Computed values

At the r2SCAN+rVV10 level, PbHg2S2Se [C2] shows a mean distance between the lead site and the 4 closest atoms of 2.895 Å. At the DFT-r2SCAN level, BaZrPbO5 [C2/c] shows a mean distance between the lead site and the 4 closest atoms of 2.066 Å. At the DFT-PBEsol level, PbCu3O4 [Pc] shows a mean distance between the lead site and the 4 closest atoms of 2.221 Å.